DFT results

SiO$_2$(101) surface (α-cristobalite) bearing 4.9 OH/nm² as single silanols, reaction OH* + aniline → NHPh* + H2O (surface group's replacement), A = 1.63 nm² per surface cell by RPBE//r²SCAN+rVV10 (remark: not checked against measurements) => ΔE‡ (from the adsorbed state) 1.95 eV, apparent barrier referenced to separated reactants 1.81 eV, activation energy of the reverse reaction starting from the adsorbed products 1.20 eV, max(E$_j$ − E$_i$) over all states i and later states j of the reaction path, including the desorbed state 2.06 eV
otherwise H-terminated Si(001)-(2×1), reaction CH3* + H* → CH4(g) (recombinative desorption) at neighbouring atoms of two dimers in one row (Si-CH3 and Si-H), A = 2.36 nm² per surface cell by r²SCAN+rVV10 (remark: this method missed its lab check on barriers; a state with two lone dangling bonds may have a lower, spin-polarized form) => E$_{act}$ 3.09 eV, activation energy of the reverse reaction starting from the adsorbed products 1.11 eV